r²SCAN run on ZnTi5N6 (C2/m) finished: line resistivity at 8 nm linewidth and 300 K (square cross-section, r2SCAN with any spin-orbit coupling correction) = 43.7 μΩ·cm, electron transport relaxation time τ_tr at 300 K (Drude model, r2SCAN, incl. any SOC correction) = 5.5 fs, r2SCAN Ziman electron-phonon resistivity at 77 K, SOC-corrected where applicable = 3.20 μΩ·cm, unscreened free-carrier plasma energy (r2SCAN meta-GGA, any SOC correction included) = 4.88 eV, phonon-limited TCR at 300 K (r2SCAN, including any SOC correction) = 0.436 % per K, resistivity anisotropy ρ_max/ρ_min = 2.15
r²SCAN run on Mg2HfZr2 (I4/mmm) finished: magnetic moment = 0.00 μB per atom
r²SCAN run on La2Ir5B4 (Fmmm) finished: cell volume per atom = 14.5 Å³ per atom
r²SCAN run on Cu4MnSe4 (I-42m) finished: mean free path above which phonons carry half of the heat at 300 K (Boltzmann transport, r²SCAN) = 94.0 nm, four-phonon scattering rate of heat-carrying phonons normalized to their total rate at 300 K (Boltzmann equation, r2SCAN functional) = 12.8 %
r²SCAN run on Mg3ZnS4 (Pmn21) finished: electronic dielectric permittivity ε_el (r2SCAN meta-GGA) = 4.10
r2SCAN with the coupling to phonons run on B2 MgRh finished: linear specific heat coefficient γ_el (r2SCAN, incl. any SOC correction) = 2.50 mJ/(mol K²)
r²SCAN run on YZrNi2P2 (P-3m1) finished: crystallographic density D_x = 6.31 g/cm³, formation energy with respect to competing phases = 16 meV per atom, energy of cohesion = 5.61 eV/atom, density of states at the Fermi energy = 0.42 per eV per atom
perturbation theory (r2SCAN) run on Cu2MgBr4 (I-42m) finished: AMSET input high-frequency relative permittivity = 3.8
r²SCAN run on columbite-type magnesium niobate finished: magnetic moment = 0.00 μB per atom
r²SCAN run on corundum-type vanadium(III) oxide(01-12) surface (R-3c) finished: surface energy σ = 1.38 J m-2
r²SCAN run on trivanadium heptoxide (I4/mmm) finished: polarised reflectance contrast ΔR at 633 nm = 2 points, ⟨ε_2^inter⟩ (λ = 800–2500 nm) = 2.0, volume-normalized absorption cross-section of a small spherical particle in water, averaged over λ = 700–1350 nm = 5.3 μm² per μm³, volume-normalized absorption cross-section of a small spherical particle in water, averaged over λ = 400–700 nm = 5.2 μm² per μm³
r2SCAN with the gap of HSE06, with independent particles run on Ca3IrO6 (R-3) finished: film extinction coefficient at 193 nm = 0.08, n_film(193 nm) = 2.13